Calculated properties

We ran G0W0@ωB97X-D3(BJ)//ωB97X-D3(BJ) on gaseous CF2Cl2 (name: dichlorodifluoromethane) and found that its BE of occupied level 1 (levels counted from the highest, degeneracies grouped) is 12.3 eV, its BE of occupied level 2 (levels counted from the highest, degeneracies grouped) is 12.7 eV, its BE of occupied level 3 (levels counted from the highest, degeneracies grouped) is 13.2 eV, its BE of occupied level 4 (levels counted from the highest, degeneracies grouped) is 13.6 eV, its BE of occupied level 5 (levels counted from the highest, degeneracies grouped) is 14.4 eV and its BE of occupied level 6 (levels counted from the highest, degeneracies grouped) is 16.2 eV. We ran r2SCAN+rVV10 on polar orthorhombic (Pca21) ZrO2 with Nd on 6.25% of the cation sites and compensating vacancies on 1.56% of the O sites ((111) film at -2% biaxial strain, one quasi-random Zr30Nd2O63 cell, single domain, axis 1 the long one and 3 along the polarization as counted from fluorite) (remark: not checked against measurements) and found that its C11 is 384 GPa, its C22 is 382 GPa, its C33 is 377 GPa, its C23 is 133 GPa, its C13 is 133 GPa and its C12 is 164 GPa. When bromine interstitial migration in cubic ruthenium monosilicide (RuSi) (Pm$\bar{3}$m, no. 221) (Br replacing Si by kick-out, maximum-energy transition state for long-range migration in all three dimensions, coordination of Br: 3 Si + 6 Ru, host Si shifted off lattice sites) is calculated with r²SCAN, the smallest ħω of the three localized Br modes in a rigid host lattice is 22 meV, the second-lowest of the three local vibrational mode energies of Br (host atoms fixed) is 24 meV and the highest of the three localised-mode energies of bromine (frozen host) is 30 meV. When the SrO-terminated (001) surface of tetragonal SrTiO$_{3}$, bare before adsorbing 14.9 HCl per nm² (1.21 nm² supercell) is calculated with r2SCAN+rVV10 (remark: a lower structure may exist; a rebuilt layer, which a real surface needn't reach; from a provisional projection), the average ICOHP of the H-O bonds for added H coordinated to 1 O is -8.90 eV and the average covalent bond order ICOBI between H and O for newly added H bonded to 1 O is 0.71. We ran r2SCAN ΔSCF on N on P's site next to S on P's site in zinc-blende InP (F-43m) (charge +1, atom: N with 4 In at 2.22 to 2.27 Å, part of the defect) (remark: such values missed their lab check; one k-point can split like atoms by about 0.3 eV) and found that its ΔE$_{B}$(N 1s) relative to N_P (q = 0) is 0.29 eV, its N 1s BE shift due to initial-state effects, relative to the N-on-P defect at q = 0 is 0.28 eV and its final-state screening term in ΔE$_{B}$(N 1s) relative to N_P(q = 0) is 0.01 eV. We ran r2SCAN+rVV10 on the band of the O-H stretch of hydrogen-bonded OH bonded to Si (the 3rd highest in wavenumber of 3 such; one mode per cell) at the reacting site after the step O-H* + HfCl4 → O-HfCl3* + HCl on OH/4H-SiC(0001) (1 ML, Si on-top sites) (1.0 nm² surface cell) (remark: an idealized termination; the product may have lower forms) and found that its harmonic frequency ω is 3423 cm^-1 and its harmonic frequency with H replaced by D is 2497 cm^-1. We ran detailed balance with unit sticking on optB88-vdW//rev-vdW-DF2 on atomic I adsorbed on Si-terminated Mo5Si3(110) (remark: the same calculation in rev-vdW-DF2 missed its lab check on binding energies) and found that its common logarithm of the desorption rate coefficient k$_{des}$ in s⁻¹ at 200 °C is -18.2, its common logarithm of the desorption rate coefficient k$_{des}$ in s⁻¹ at 300 °C is -12.6 and its common logarithm of the desorption rate coefficient k$_{des}$ in s⁻¹ at 400 °C is -8.6. When the Ni adatom on freestanding monolayer 2H-WS$_{2}$ under 2% biaxial tensile strain is calculated with HSE06 (remark: such sites, shapes and spins missed their lab check), the spin magnetic moment per supercell, charge state +1 is 1 Bohr magnetons, the Ni–S bond length to the nearest neighbor (q = +1) is 2.26 Å, the vertical height of Ni above the outermost atomic layer of the monolayer, charge state +1 is 1.21 Å, the Bader charge of the Ni atom in charge state +1 is 0.63 e, the spin magnetic moment per supercell, charge state 0 is 0.0 Bohr magnetons and the Ni–S bond length to the nearest neighbor (q = 0) is 2.13 Å. When SrZrO$_{3}$ perovskite with 2 Y on Zr sites and 1 oxygen vacancy per 8 f.u. (most stable configuration found, stress-free, Pm symmetry) is calculated with PBEsol (remark: not checked against measurements), the lowest non-acoustic phonon frequency at the gamma point (39-atom cell, LO-TO splitting omitted) is 24 cm^-1 and the highest optical phonon frequency at q = 0 (39-atom cell, no non-analytical correction) is 758 cm^-1. When an O atom (in C3H11AlNO3; bonded to 2 O) of the adsorbed product of the step O-AlH2(NMe3)* + O3 → O-AlH(NMe3)(OOOH)* (earlier: AlH3(NMe3) binds at O-H and loses H as H2) on α-cristobalite SiO$_{2}$(101) surface with 4.9 single silanol groups per nm² (adsorbate coverage of 0.61 per nm²) is calculated with r2SCAN on r2SCAN+rVV10 geometries (remark: the product may have lower forms; less sure, as electrons probably drifted into a level that the hole pulls down), the final-state partial charge on O from Bader analysis, including the charge of the core hole is 0.04 e and the Bader electrons gained by the adsorbate upon core-hole creation (overestimates the charge transfer) is 0.18. When a ferroelectric o-phase (Pca21) ZrO$_{2}$ (001) layer between two grounded Mo (110) contacts (8 cation planes thick, bcc Mo strained to fit the film, abrupt single-domain model, polarization counted from cubic fluorite, with 1/2 O removed for each outermost cation at its top interface, polarized away from the top interface) is calculated with PBEsol with a finer k-mesh on r2SCAN+rVV10 geometries (remark: the same calculation in HSE06 missed its lab check), the electron injection barrier at the electrode from which the polarization points away is 1.12 eV, the E$_{C}$ − E$_{F}$ at the interface that the polarisation points towards is 1.19 eV, the p-type SBH (polarization away from the interface) is 2.73 eV and the Schottky barrier for holes Φ$_{Bp}$ (P toward the contact) is 2.66 eV. We ran ωB97M-V/C-PCM//B3LYP-D4 on the aqueous cleavage of the Si-O bond of Si(CH3)2(OH)-OSiH3 (a cluster model of a low-k organosilicate) by OH⁻ with N(CH3)4⁺ (3 further explicit waters, etchant at 1 mol/L, its parts already together, associative path) (remark: this method missed its lab check) and found that its Gibbs free energy of the reactant complex relative to the separated reactants at 25 °C is -13.2 kJ/mol, its relative Gibbs energy of TS1 (Si-O formation, 25 °C, separated reactants taken as zero) is 45.1 kJ/mol, its ΔG$_{IM}$ relative to the sum of the isolated reactants (adduct intermediate, T = 25 °C) is 36.8 kJ/mol, its ΔG$_{TS2}$ relative to the free reactants (Si-O breaking, T = 25 °C) is 43.7 kJ/mol and its product-complex free energy at 25 °C, referenced to the free reactants is -23.0 kJ/mol.